At the HISS level, O-site Se in monoclinic InGaZnO₄ (#10) (with its cations ordered, on the O site with 2 Ga + 2 Zn neighbours at a mean 2.03 Å, net spin 0 μB at charge +2 and 1 μB at charge +1) (remark: one charge is never the lowest (negative U)) shows a configuration coordinate displacement ΔQ for the +2/+1 transition of 10.96 amu^½ Å and a max. atomic displacement, +2/+1 of 0.78 Å. According to PBEsol on HSE06 geometries, B on Si's site next to interstitial Cu in alpha-quartz SiO2 (P3221) (charge -1, spin 1/2, about C2 symmetry, nucleus: Cu with 2 O at 2.07 Å and 1 Si at 2.34 Å, part of the defect and with the most spin) (remark: transition-metal guests' couplings missed their lab check; this charge is never the stable one; the orbital term is left out, and may be large) has a dipolar ⁶³Cu hyperfine coupling A_dip (A∥ = A_iso + 2A_dip) of 29.9 MHz.